First-principles data

Mo₃Ti₄ (R-3m, No. 166) / r²SCAN+SOC / calculated energy band gap: 0.0 eV
Rh₃IrP₈ (P1, No. 1) / evGW0@r²SCAN / calculated energy band gap: 1.1 eV
SrRu2SiP (I4mm), (100) surface, 6.2 Å film / HSE / calculated energy band gap: 0.0 eV
Ag3NbSe3Te (R3m) / r²SCAN / calculated energy band gap: 1.4 eV
FeRbCs₂F₆(110) (Fm-3m, No. 225), 13.0 Å thick film / HISS / calculated energy band gap: 6.2 eV
PdNi4S8 (F-43m), (001) surface, 9.4 Å film / HSE / calculated energy band gap: 0.0 eV
Cs4BeAsP (R3m) / HSE / calculated energy band gap: 1.6 eV
MnScSi(001) (P4/nmm, No. 129), 13.3 Å thick film / HSE / calculated energy band gap: 0.0 eV